Computed values

[r2SCAN+rVV10] C16H20Cu2MgN2O22 (space group P-1, #2): nearest neighbours (Mg–O) = 2.05 Å
[r2SCAN] Ca2Pt4Ga3Sn (space group P-4m2, #115): nearest neighbours (Pt–Ga) = 2.46 Å, nearest neighbours (Pt–Sn) = 2.64 Å, nearest neighbours (Ca–Pt) = 3.21 Å
[r2SCAN] La6AgAu3 (space group P21/m): nearest neighbours (La–Au) = 2.93 Å, nearest neighbours (La–Ag) = 3.11 Å
[r2SCAN+rVV10] SrGaBi2 (space group P4/mmm): nearest neighbours (Bi–Bi) = 3.45 Å, nearest neighbours (Sr–Ga) = 3.45 Å
[r2SCAN] SrRhPdSb2 (space group P4/nmm, #129): nearest neighbours (Pd–Sb) = 2.64 Å, nearest neighbours (Rh–Sb) = 2.65 Å, nearest neighbours (Sr–Pd) = 3.49 Å
[r2SCAN] Hf6Sn2P (space group P-62m, #189): nearest neighbours (Hf–P) = 2.62 Å, nearest neighbours (Hf–Sn) = 2.91 Å
[r2SCAN] HfCrRuAl (space group F-43m, #216): nearest neighbours (Cr–Al) = 2.72 Å, nearest neighbours (Hf–Ru) = 2.72 Å
[r2SCAN] La2HfO5 (space group Cmcm, #63): nearest neighbours (Hf–O) = 2.03 Å, nearest neighbours (La–O) = 2.33 Å
[r2SCAN+rVV10] C10H16B2N2O2 (space group C2/c): nearest neighbours (C–H) = 1.08 Å, nearest neighbours (C–O) = 1.36 Å, nearest neighbours (B–N) = 1.40 Å
[r2SCAN] NaSiH3 (space group Pnma): nearest neighbours (Si–H) = 1.53 Å, nearest neighbours (Na–H) = 2.45 Å
[r2SCAN+U] Rb2AgPuCl6 (space group I4/m, #87): nearest neighbours (Ag–Cl) = 2.71 Å, nearest neighbours (Pu–Cl) = 2.71 Å, nearest neighbours (Rb–Cl) = 3.38 Å
[r2SCAN] BaIn2GaSn (space group Imm2, #44): nearest neighbours (In–Ga) = 2.84 Å, nearest neighbours (In–Sn) = 2.87 Å, nearest neighbours (In–In) = 2.90 Å, nearest neighbours (Ba–Ga) = 3.63 Å
[r2SCAN+rVV10] Rb2BiUTe4 (space group P2/m, #10): nearest neighbours (Bi–Te) = 3.17 Å, nearest neighbours (U–Te) = 3.19 Å, nearest neighbours (Rb–Te) = 3.63 Å
[r2SCAN+rVV10] K2AcNpSe4 (space group P2/m, #10): nearest neighbours (Np–Se) = 2.98 Å, nearest neighbours (Ac–Se) = 3.09 Å, nearest neighbours (K–Se) = 3.29 Å
[r2SCAN] YPu4O10 (space group I4/m): nearest neighbours (Pu–O) = 2.30 Å, nearest neighbours (Y–O) = 2.36 Å
[r2SCAN+rVV10] CsRb2GaBi2 (space group Ibam): nearest neighbours (Ga–Bi) = 2.85 Å, nearest neighbours (Rb–Bi) = 3.58 Å, nearest neighbours (Cs–Cs) = 3.77 Å
[r2SCAN+rVV10] MnSbSe2 (space group P2_1/m, #11): nearest neighbours (Mn–Se) = 2.47 Å, nearest neighbours (Sb–Se) = 2.65 Å
[r2SCAN+rVV10] AuSn5Sb4 (space group I4/mmm, #139): nearest neighbours (Au–Sn) = 2.78 Å, nearest neighbours (Sn–Sb) = 3.01 Å
[r2SCAN] Lu4C7 (space group P2_1/c, #14): nearest neighbours (C–C) = 1.32 Å, nearest neighbours (Lu–C) = 2.36 Å
[r2SCAN] Bi6Ti3TeO18 (space group P1, #1): nearest neighbours (Ti–O) = 1.73 Å, nearest neighbours (Te–O) = 1.89 Å, nearest neighbours (Bi–O) = 2.19 Å
[r2SCAN] PtAs (space group P-3m1, #164): nearest neighbours (Pt–As) = 2.41 Å
[r2SCAN+rVV10] C12H14HgN6S2 (space group P-1, #2): nearest neighbours (N–H) = 1.02 Å, nearest neighbours (C–H) = 1.09 Å, nearest neighbours (C–N) = 1.17 Å, nearest neighbours (C–S) = 1.63 Å, nearest neighbours (Hg–N) = 2.20 Å
[r2SCAN] CsSrIrH6 (space group P312, #149): nearest neighbours (Ir–H) = 1.67 Å, nearest neighbours (Sr–H) = 2.44 Å, nearest neighbours (Cs–H) = 2.97 Å
[r2SCAN+rVV10] C12H10BiBr3N2 (space group P-1, #2): nearest neighbours (H–C) = 1.08 Å, nearest neighbours (N–C) = 1.34 Å, nearest neighbours (C–C) = 1.35 Å, nearest neighbours (N–Bi) = 2.53 Å, nearest neighbours (Bi–Br) = 2.70 Å, nearest neighbours (H–Br) = 2.77 Å